We ran MACE-MPA-0 (machine-learned potential) on ZrSnGeSiO8 [Pm] and found that its volume is 10.9 Å³/atom.